## S substituting for Ni at the coincidence interface of Si-terminated NiSi₂(111) with N-terminated TiN(111), solute substitution for Ni at a distance of 2.0 Å from the interface plane, one solute per 0.88 nm², 7:12 surface-cell coincidence, 10.9° rotation, strain on TiN -2.8% and -2.8%
DFT (r2SCAN) results
remark: not checked against measurements; an idealized interface, with no sites tried inside the TiN
segregation energy E_seg (zero: solute substituting in bulk NiSi₂, negative: bound): -2.49 eV